Computed values

DFT (PBEsol) gives Ba4 Cl3 I5 [Pm] a hole mass (harmonic mean over directions) of 0.956 m_e.
LAK gives Mo1 O6 W1 [Cmm2] (remark: doubtful) a hole mass (harmonic mean over directions) of 1.776 m_e.
DFT-LDA gives Hf3 S1 Se5 [R3] a hole mass (harmonic mean over directions) of 0.251 m_e.
DFT (PBE) gives Ge2 Hf1 O8 Zr1 [I-4m2] a hole mass (harmonic mean over directions) of 2.333 m_e.
DFT (PBEsol) predicts that Al4SnSiO10 [Amm2] (remark: doubtful) has a hole mass (harmonic mean over directions) of 2.191 m_e.
DFT (PBE) gives Al3 N6 Sc2 Y1 [P2/m] a hole mass (harmonic mean over directions) of 0.309 m_e.
DFT (PBE) predicts that Na2 Nb1 S6 Ta1 [R3] has a hole mass (harmonic mean over directions) of 0.927 m_e.
DFT (PBEsol) gives Ca1 Hf2 O6 Pb1 [Pmm2] (remark: doubtful) a hole mass (harmonic mean over directions) of 2.114 m_e.
RPBE+D3 gives In2SeS [R3m] a hole mass (harmonic mean over directions) of 0.239 m_e.
PBE+D3(BJ) gives Ga1 In4 P5 [R3m] a hole mass (harmonic mean over directions) of 0.104 m_e.
DFT-LDA gives Ge4 S3 Se1 [R3m] (remark: doubtful: the gap is so narrow that the bands may be inverted) a hole mass (harmonic mean over directions) of 0.217 m_e.
optB88-vdW gives In4HfGeSi2O14 [Cm] (remark: doubtful) a hole mass (harmonic mean over directions) of 6.329 m_e.